PBEsol+U gives Pb2ZrTiO6 (space group P4mm) a calculated band gap of 2.16 eV.
DFT-r2SCAN predicts that a sheet of TaSe2 (+1.2% in-plane biaxial strain) has a calculated band gap of 0.00 eV.
DFT (LDA) predicts that cubic Mg3ZnO4 (space group Pm-3m) has a calculated band gap of 2.19 eV.
HSE06@PBE gives trigonal LaIn2N3 (space group P-3m1) (P3m1 configuration, 17% heteroatomic pairs) a calculated band gap of 0.94 eV.
HSE06@PBE gives BaSrZrPbO6 (space group F-43m) a calculated band gap of 4.22 eV.
PBE0 gives La2O2Te (space group I4/mmm) a calculated band gap of 3.58 eV.
HSE06@PBE gives a sheet of Hf3S5Te a calculated band gap of 0.82 eV.
DFT-r2SCAN predicts that InPbSi (space group P63/mmc) (at 1.5 GPa) has a calculated band gap of 0.00 eV.
Experiment gives CdS (P63mc) a band gap of 2.4 eV (greenockite). HSE06@PBE predicts that wurtzite CdS (space group P6_3mc) has a calculated band gap of 2.08 eV.
DFT-r2SCAN gives orthorhombic TiTaAl6 (space group Cmmm) a calculated band gap of 0.00 eV.
PBE0+D3(BJ)-ATM gives monoclinic Sc5GaN6 (space group C2/m) (constrained to the Sc5InN6 lattice) a calculated band gap of 2.09 eV.
DFT-PBEsol gives Sr3ZrSn2O9 (space group Cmmm) (-2% biaxial strain in the (010) plane) a calculated band gap of 2.84 eV.
HSE06@PBE gives HfZrO4 (space group Pc) (+2% biaxial strain in the (100) plane, other dimensions held) a calculated band gap of 5.72 eV.
PBE0@PBE predicts that monoclinic WMoO4 (space group Cm) (pressure: 1.5 GPa) has a calculated band gap of 2.22 eV.
DFT-PBE predicts that rhombohedral CaSrNF (space group R3m) ((0001) plane strained biaxially by -0.5%) has a calculated band gap of 1.93 eV.
In experiments on unstrained Ni (Fm-3m), the band gap is 0 eV (a metal, no gap). DFT (LDA) gives Ni (space group Fm-3m) (+2.25% shear strain between [110] and [001]) a calculated band gap of 0.00 eV.